We ran vdW-DF3-opt2 on HfZrNbTe6 (No. 156) (+0.8% isotropic strain within the (0001) plane) and found that its N(E) within ~0.2 eV of EF is 0.490 states/eV per atom.